La4As2O3S6 (Iba2), (100) surface, ending in As (out of AsS) over S, S, S (out of AsS) and La, from the bulk band edges by HSE06 → ionization potential 5.43 eV
intermetallic MgNiAl4 (#51), neutral vacancy on the Mg sublattice, Mg-rich by r2SCAN → defect formation energy 0.87 eV
Ca3Si8P14 (P21/c) by r2SCAN → ΔHf -0.49 eV atom⁻¹
MgNi2O4 (I41/a) by r2SCAN → saturation magnetisation μ_0M_s 0.34 T
manganese zinc carbide Mn3ZnC (#221), neutral vacancy on the Zn sublattice, Zn-rich by r2SCAN → formation energy without structural relaxation 2.87 eV, change in net magnetic moment 0.8 μ_B
zinc zirconium niobium oxide ZnZrNb2O8 (#3), Zr antisite on the Zn site by r²SCAN with HSE06 band edges (remark: further charges may be stable) → zero-phonon line (ZPL) for hole capture at q = +1 4.02 eV, relaxation energy E_rel (hole capture, initial charge +1) 0.83 eV, average phonon energy ⟨ħω⟩ for hole trapping at a defect of charge +1 82 meV, lower limit on the Huang–Rhys factor for hole capture by a center of charge +1 10.0, classical NMP hole-capture barrier (initial charge state +1) 3.09 eV, Eem (radiative h⁺ capture, initial charge +1) 3.19 eV
yttrium gallium antimonide Y10Ga3Sb3 (#189), (10-11) slab, a half-occupied layer of YGa termination above YSb by r2SCAN → mean of the two principal surface stresses (tension positive) 0.4 N/m
Na2Se3 (Pnma), P on Se's site, site 4c at 0.38 0.25 0.2, in the growth that favours it most by r²SCAN with HSE06 band edges → E_form (EF at midgap) 1.57 eV
SiO2, As interstitial migration, α-quartz, 1+ charge state by RPA+ on r²SCAN's orbitals (remark: This record's closed shell isn't the defect's lowest state; In HSE06 the form with 2 unpaired electrons is 0.06 eV lower, and its own barrier is 0.20 eV; The lowest form's or the saddle's largest moves, in the smaller cell and then in HSE06, add up to over 0.8 Å, so HSE06's value is less sure; this method missed its lab check) → migration energy Em parallel to [0 0 1] 0.33 eV
magnesium tin nitride MgSnN2 (#122), Co on the Sn site, at the chemical potentials of the host's decomposition phases by r²SCAN with HSE06 band edges → formation energy in the +3 charge state with the Fermi level at the valence band maximum 1.07 eV, formation energy in the +2 charge state with the Fermi level at the valence band maximum 0.88 eV, formation energy in the +1 charge state with the Fermi level at the valence band maximum 1.18 eV, formation energy in the 0 charge state with the Fermi level at the valence band maximum 2.37 eV, formation energy in the -1 charge state with the Fermi level at the valence band maximum 4.20 eV, formation energy in the -2 charge state with the Fermi level at the valence band maximum 7.21 eV
yttrium copper oxide YCu2O4 (#88), (1 1 0) slab, O termination above 2 Cu, from the bulk band edges by HSE06 → ionization potential 6.83 eV
rutile SnO2 (#136), Al–Zn complex (Al_Sn–Zn_Sn) by HSE06 (remark: the host may rearrange around Al_Sn–Zn_Sn(-1)) → E_bind (positive means attraction) for Fermi energy at mid-gap 0.32 eV
intermetallic TaRh2 (#62), (1 0 0) slab, Rh termination above Rh and Ta by r2SCAN → outward relaxation of surface Rh atoms relative to the slab center -0.16 Å
LiCa7Ge3H3 (Pnma), As on Ge's site, site 4c at 0.39 0.25 0.42 by r²SCAN with HSE06 band edges → (+/0) thermodynamic transition level above the valence band edge 1.23 eV, (+/0) thermodynamic transition level below the conduction band edge 0.01 eV
Tl2Au2P2Se6 (#12), (1 0 0) slab, Se termination above Tl by r²SCAN+rVV10 → surface energy σ 0.30 J/m2
Ag2CdZn3Ga2S8 (#1), Li on the Cd site, at the defect's most favorable μ limit by r²SCAN with HSE06 band edges (remark: further charges may be stable) → E_form (EF at midgap) 0.02 eV